{"formula": "Ti4VCo3", "sg": "#47", "xc": "r²SCAN", "ε_1 at 633 nm": 11, "ε_2 at 633 nm": 23}
{"formula": "La4Ni3Ag", "sg": "#25", "xc": "r²SCAN", "ε_1 at 633 nm": -0.87, "ε_2 at 633 nm": 20}
{"formula": "Ca2CuSn3", "sg": "#25", "xc": "r²SCAN", "ε_1 at 633 nm": 6.7, "ε_2 at 633 nm": 23}
{"formula": "Na3CuAs3", "sg": "#12", "xc": "r²SCAN", "ε_1 at 633 nm": 8.7, "ε_2 at 633 nm": 8.4}
{"formula": "Mg2Ni3Sn2", "sg": "#160", "xc": "r²SCAN", "ε_1 at 633 nm": -3.0, "ε_2 at 633 nm": 9.3}
{"formula": "NbW4", "sg": "#12", "xc": "r²SCAN", "ε_1 at 633 nm": -2.4, "ε_2 at 633 nm": 24}
{"formula": "Cu5ZnAl2", "sg": "#141", "xc": "r²SCAN", "ε_1 at 633 nm": -4.3, "ε_2 at 633 nm": 2.2}
{"formula": "Y2MgRh4Si3", "sg": "#115", "xc": "r²SCAN", "ε_1 at 633 nm": -0.02, "ε_2 at 633 nm": 16}
{"formula": "YAg8In3", "sg": "#156", "xc": "r²SCAN", "ε_1 at 633 nm": -22, "ε_2 at 633 nm": 18}
{"formula": "SrMg2Si", "sg": "#129", "xc": "r²SCAN", "ε_1 at 633 nm": 13, "ε_2 at 633 nm": 25}
{"formula": "FeNi2Zn", "sg": "#65", "xc": "r²SCAN", "ε_1 at 633 nm": 0.06, "ε_2 at 633 nm": 20}
{"formula": "Ca6AuIn2", "sg": "P42/mnm", "xc": "r²SCAN", "ε_1 at 633 nm": -11, "ε_2 at 633 nm": 13}